First-principles data

1. As-doped SnO$_{2}$ (P42/mnm, 6.25% of Sn sites substituted, 1.7×10²¹ cm⁻³), periodic array of neutral dopants, at the undoped r2SCAN lattice, no spin-orbit coupling: HSE06 on r2SCAN geometries (remark: not checked against measurements) Fermi level relative to the conduction band minimum of the undoped host at the same electron concentration with a jellium background 1.672 eV
2. Cl-doped 2H-WS$_{2}$ (P63/mmc, 6.25% of S sites substituted, 2.3×10²¹ cm⁻³), bulk layered crystal, periodic array of neutral dopants, at the undoped r2SCAN+rVV10 lattice, no spin-orbit coupling: HSE06 on r2SCAN+rVV10 geometries (remark: not checked against measurements; the sampled k-points may miss some valleys) Fermi level relative to the conduction band minimum of the undoped host at the same electron concentration with a jellium background 0.277 eV
3. Sc-doped ZnO (P63mc, 2.78% of Zn sites substituted, 1.2×10²¹ cm⁻³), periodic array of neutral dopants, at the undoped r2SCAN lattice, no spin-orbit coupling: r²SCAN (remark: not checked against measurements) Fermi level position with respect to the conduction band edge (E$_{F}$ − E$_{c}$) 1.186 eV
4. R3m-structured InGaZnO$_{4}$ with 7.7×10²⁰ Sb atoms per cubic centimeter in place of 6.25% of its Zn atoms, crystal with Ga and Zn in separate layers, periodic array of neutral dopants, at the undoped r2SCAN lattice, site symmetry m, no spin-orbit coupling: TASK on r2SCAN geometries (remark: not checked against measurements; the Fermi level is uncertain) Fermi level position with respect to the conduction band edge (E$_{F}$ − E$_{c}$) 0.734 eV
5. R3m InGaZnO$_{4}$ with 25% of the Zn atoms replaced by Sc (3.1×10²¹ cm⁻³), crystal with Ga and Zn in separate layers, periodic array of neutral dopants, at the undoped r2SCAN lattice, no spin-orbit coupling: r²SCAN (remark: not checked against measurements) Fermi level relative to the conduction band minimum in the rigid-band model of the undoped host with the same number of electrons 1.979 eV, density of states at E$_{F}$ with the host bands unperturbed and E$_{F}$ shifted to give the same electron concentration 3.4e+21 per eV per cm³
6. 3C-SiC (F-43m) containing 1.8×10²¹ cm⁻³ of substitutional P_Si (3.7% of the Si sublattice), periodic array of neutral dopants, at the undoped r2SCAN lattice, no spin-orbit coupling: HSE06 on r2SCAN geometries (remark: not checked against measurements) Fermi level relative to the conduction band minimum of the undoped host at the same electron concentration with a jellium background 0.745 eV
7. In$_{2}$O$_{3}$ (Ia-3) at a substitutional Cl doping level of 1.9×10²¹/cm³ (4.17% of O positions), periodic array of neutral dopants, at the undoped r2SCAN lattice, no spin-orbit coupling: LAK on r2SCAN geometries (remark: not checked against measurements) Fermi level relative to the conduction band minimum in the rigid-band model of the undoped host with the same number of electrons 1.654 eV, density of states at E$_{F}$ with the host bands unperturbed and E$_{F}$ shifted to give the same electron concentration 2.4e+21 per eV per cm³
8. Si (Fd-3m) doped with 1.85 at.% substitutional As (9.2×10²⁰ cm⁻³), periodic array of neutral dopants, at the undoped r2SCAN lattice, no spin-orbit coupling: r²SCAN (remark: not checked against measurements) Fermi level relative to the conduction band minimum of the undoped host at the same electron concentration with a jellium background 0.260 eV
9. R3m InGaZnO$_{4}$ with 25% of the Ga atoms replaced by Zr (3.1×10²¹ cm⁻³), crystal with Ga and Zn in separate layers, periodic array of neutral dopants, at the undoped r2SCAN lattice, no spin-orbit coupling: LAK on r2SCAN geometries (remark: not checked against measurements; the Fermi level is uncertain) Fermi level position with respect to the conduction band edge (E$_{F}$ − E$_{c}$) 1.860 eV
10. InGaZnO4 (R3m) with Zr on 25% of the In sites (3.1×10²¹ cm⁻³), crystal with Ga and Zn in separate layers, periodic array of neutral dopants, at the undoped r2SCAN lattice, no spin-orbit coupling: LAK on r2SCAN geometries (remark: not checked against measurements) Fermi level relative to the conduction band minimum of the undoped host at the same electron concentration with a jellium background 1.961 eV
11. In2O3 (Ia-3) with H on 2.08% of the O sites (9.5×10²⁰ cm⁻³), periodic array of neutral dopants, at the undoped r2SCAN lattice, no spin-orbit coupling: TASK on r2SCAN geometries (remark: not checked against measurements) Fermi level relative to the conduction band minimum in the rigid-band model of the undoped host with the same number of electrons 1.110 eV, density of states at E$_{F}$ with the host bands unperturbed and E$_{F}$ shifted to give the same electron concentration 1.6e+21 per eV per cm³
12. Si-doped ZnO (P63mc, 6.25% of Zn sites substituted, 2.6×10²¹ cm⁻³), periodic array of neutral dopants, at the undoped r2SCAN lattice, no spin-orbit coupling: HSE06 on r2SCAN geometries (remark: not checked against measurements) Fermi level relative to the conduction band minimum in the rigid-band model of the undoped host with the same number of electrons 2.430 eV, density of states at E$_{F}$ with the host bands unperturbed and E$_{F}$ shifted to give the same electron concentration 4.8e+21 per eV per cm³
13. tantalum-doped SnO$_{2}$ (P42/mnm) with [Ta_Sn] = 5.7×10²⁰ cm⁻³ (2.08% of that sublattice), periodic array of neutral dopants, at the undoped r2SCAN lattice, no spin-orbit coupling: LAK on r2SCAN geometries (remark: not checked against measurements) Fermi level relative to the conduction band minimum of the undoped host at the same electron concentration with a jellium background 0.862 eV
14. 3C-SiC:P (F-43m, 0.926% of Si sites, [P] = 4.5×10²⁰ cm⁻³), periodic array of neutral dopants, at the undoped r2SCAN lattice, no spin-orbit coupling: TASK on r2SCAN geometries (remark: not checked against measurements) Fermi level relative to the conduction band minimum in the rigid-band model of the undoped host with the same number of electrons 0.324 eV, density of states at E$_{F}$ with the host bands unperturbed and E$_{F}$ shifted to give the same electron concentration 2.2e+21 per eV per cm³
15. Ge (Fd-3m) doped with 0.781 at.% substitutional As (3.4×10²⁰ cm⁻³), periodic array of neutral dopants, at the undoped r2SCAN lattice, no spin-orbit coupling, conduction band edge taken at L: TASK on r2SCAN geometries (remark: not checked against measurements; the sampled k-points may miss some valleys) Fermi level relative to the conduction band minimum of the undoped host at the same electron concentration with a jellium background 0.276 eV
16. InGaZnO4 (R3m) with Ce on 25% of the Ga sites (3.1×10²¹ cm⁻³), crystal with Ga and Zn in separate layers, periodic array of neutral dopants, at the undoped r2SCAN lattice, no spin-orbit coupling: TASK on r2SCAN geometries (remark: not checked against measurements; the band is ill-defined, so it's taken as rigid; dopant states pin the Fermi level, so the carrier count is an estimate) Fermi level position with respect to the conduction band edge (E$_{F}$ − E$_{c}$) 0.637 eV
17. R3m InGaZnO$_{4}$ with 25% of the Zn atoms replaced by Si (3.1×10²¹ cm⁻³), crystal with Ga and Zn in separate layers, periodic array of neutral dopants, at the undoped r2SCAN lattice, no spin-orbit coupling: LAK on r2SCAN geometries (remark: not checked against measurements) Fermi level relative to the conduction band minimum in the rigid-band model of the undoped host with the same number of electrons 2.663 eV, density of states at E$_{F}$ with the host bands unperturbed and E$_{F}$ shifted to give the same electron concentration 5.5e+21 per eV per cm³
18. R3m InGaZnO$_{4}$ with 11.1% of the In atoms replaced by Zr (1.4×10²¹ cm⁻³), crystal with Ga and Zn in separate layers, periodic array of neutral dopants, at the undoped r2SCAN lattice, no spin-orbit coupling: LAK on r2SCAN geometries (remark: not checked against measurements) Fermi level relative to the conduction band minimum in the rigid-band model of the undoped host with the same number of electrons 1.309 eV, density of states at E$_{F}$ with the host bands unperturbed and E$_{F}$ shifted to give the same electron concentration 2.1e+21 per eV per cm³
19. In2O3 (Ia-3) with F on 2.08% of the O sites (9.5×10²⁰ cm⁻³), periodic array of neutral dopants, at the undoped r2SCAN lattice, no spin-orbit coupling: r²SCAN (remark: not checked against measurements) Fermi level position with respect to the conduction band edge (E$_{F}$ − E$_{c}$) 1.201 eV
20. R3m InGaZnO$_{4}$ with 11.1% of the Zn atoms replaced by Al (1.4×10²¹ cm⁻³), crystal with Ga and Zn in separate layers, periodic array of neutral dopants, at the undoped r2SCAN lattice, no spin-orbit coupling: LAK on r2SCAN geometries (remark: not checked against measurements) Fermi level relative to the conduction band minimum in the rigid-band model of the undoped host with the same number of electrons 1.309 eV, density of states at E$_{F}$ with the host bands unperturbed and E$_{F}$ shifted to give the same electron concentration 2.1e+21 per eV per cm³
21. R3m-structured InGaZnO$_{4}$ with 7.7×10²⁰ Lu atoms per cubic centimeter in place of 6.25% of its Zn atoms, crystal with Ga and Zn in separate layers, periodic array of neutral dopants, at the undoped r2SCAN lattice, no spin-orbit coupling: LAK on r2SCAN geometries (remark: not checked against measurements) Fermi level relative to the conduction band minimum of the undoped host at the same electron concentration with a jellium background 0.973 eV
22. InGaZnO4 (R3m) with Ti on 4% of the Ga sites (4.9×10²⁰ cm⁻³), crystal with Ga and Zn in separate layers, periodic array of neutral dopants, at the undoped r2SCAN lattice, no spin-orbit coupling: LAK on r2SCAN geometries (remark: not checked against measurements) Fermi level relative to the conduction band minimum in the rigid-band model of the undoped host with the same number of electrons 0.762 eV, density of states at E$_{F}$ with the host bands unperturbed and E$_{F}$ shifted to give the same electron concentration 1.2e+21 per eV per cm³
23. R3m InGaZnO$_{4}$ with 25% of the Ga atoms replaced by Si (3.1×10²¹ cm⁻³), crystal with Ga and Zn in separate layers, periodic array of neutral dopants, at the undoped r2SCAN lattice, no spin-orbit coupling: HSE06 on r2SCAN geometries (remark: not checked against measurements) Fermi level relative to the conduction band minimum in the rigid-band model of the undoped host with the same number of electrons 2.006 eV, density of states at E$_{F}$ with the host bands unperturbed and E$_{F}$ shifted to give the same electron concentration 3.2e+21 per eV per cm³
24. Si$_{3}$Ge:P (space group P-4m2, 4.17% of Si sites, [P] = 1.5×10²¹ cm⁻³), ordered alloy, periodic array of neutral dopants, site beside 4 Si, at the undoped r2SCAN lattice, site symmetry -42m, no spin-orbit coupling: r²SCAN (remark: not checked against measurements; another form is close in energy, and other methods may prefer it; the sampled k-points may miss some valleys) Fermi level relative to the conduction band minimum of the undoped host at the same electron concentration with a jellium background 0.534 eV